crystal & space group & method & calculated min. direct gap [eV] \\
\hline
CsSrCdF6 & Imma, #74 & r2SCAN meta-GGA & 0.56 \\